Calculated properties

DFT (PBEsol) gives Al-site Ga in CNAS (Ca3Al3Si2NbO14) (1 of 6 replaced) a theoretical widest gap near the Fermi level of 3.908 eV and a theoretical gap between filled and empty levels of 3.908 eV.